[r²SCAN] Ag4Pb2SiGeS8 [C2]: near-Fermi-level density of states (DOS, window half-width ≈ 0.4 eV) = 0.094 states/eV per atom
[PBE+D3(BJ)] TaSnSe₄ [P3̄m1], neutral F in an interstitial position (Fᵢ), 24-atom supercell: near-Fermi-level density of states (DOS, window half-width ≈ 0.4 eV) = 0.286 states/eV per atom
[WC] PtPd₂NiGe₄ [Pm]: near-Fermi-level density of states (DOS, window half-width ≈ 0.4 eV) = 0.324 states/eV per atom
[PBEsol] Nb2GaC MAX phase [P63/mmc]: near-Fermi-level density of states (DOS, window half-width ≈ 0.4 eV) = 0.395 states/eV per atom
[PBE+D3(BJ)] TaW₂MoS₈ [P6̄m2], neutral S vacancy (V_S) (site 3 of 4), 36-atom supercell: near-Fermi-level density of states (DOS, window half-width ≈ 0.4 eV) = 0.188 states/eV per atom
[PBE] InGaNSb [R3m]: near-Fermi-level density of states (DOS, window half-width ≈ 0.4 eV) = 0.239 states/eV per atom
[r²SCAN] PtAgCuZn [Pmm2]: near-Fermi-level density of states (DOS, window half-width ≈ 0.4 eV) = 0.292 states/eV per atom
[LDA] TaGa3 [I4/mmm]: near-Fermi-level density of states (DOS, window half-width ≈ 0.4 eV) = 0.263 states/eV per atom
[LDA] C15 ScNi₂, neutral N in an interstitial position (Nᵢ), 24-atom supercell: near-Fermi-level density of states (DOS, window half-width ≈ 0.4 eV) = 0.688 states/eV per atom
[r²SCAN] Ge2Si2C [Cm]: near-Fermi-level density of states (DOS, window half-width ≈ 0.4 eV) = 0.114 states/eV per atom
[PBEsol] In₃GaAs₂Sb₂ [Pm]: near-Fermi-level density of states (DOS, window half-width ≈ 0.4 eV) = 0.097 states/eV per atom
[PBEsol] ZnCuSi₂O₆ [Cm]: near-Fermi-level density of states (DOS, window half-width ≈ 0.4 eV) = 0.243 states/eV per atom, spin polarisation of the electronic states near the Fermi level = -71.40 %, largest local spin magnetic moment μ_spin = 0.464 μ_B
[LDA] SnMoSe₄ [P6̄m2], Sb replacing Sn (Sb_Sn), 1 in every 4 substituted: near-Fermi-level density of states (DOS, window half-width ≈ 0.4 eV) = 0.352 states/eV per atom
[PBEsol] In₂GaN₂As [C2], Si replacing N (Si_N) (next to 2 Ga and 2 In), 1 in every 10 substituted: near-Fermi-level density of states (DOS, window half-width ≈ 0.4 eV) = 0.111 states/eV per atom
[r²SCAN] PtNiSi₂ [Pmn2₁], Pd replacing Ni (Pd_Ni), with 25% palladium and -3.6% equibiaxial strain parallel to (010) in the ordered crystal's frame: near-Fermi-level density of states (DOS, window half-width ≈ 0.4 eV) = 0.259 states/eV per atom
[PBE+D3(BJ)] AlAg [P4/mmm]: near-Fermi-level density of states (DOS, window half-width ≈ 0.4 eV) = 0.350 states/eV per atom